{"formula": "interstitial O₂ molecule in InGaZnO₄ (amorphous, low density, 5.24 g/cm³)", "case": "at a void-edge site hosting molecular O₂ (S = 1) at q = 0, neither O coordinated to a metal", "xc": "r2SCAN", "remark": "a learned potential made the glass; not checked against measurements, and a related check on crystals missed; one site in one model; in a larger cell the conduction band may take its electrons; includes a lasting rearrangement of the glass", "(0/2-) thermodynamic transition level below the conduction band edge [eV]": 0.02}